Crystal	Symmetry	Case	Theory	Frequency of the lowest Γ-point optical mode (negative values denote imaginary frequencies) [1/cm]
TaPd2	Cmcm	-0.8% biaxial strain in the (001) plane	DFT-HSE06	126.2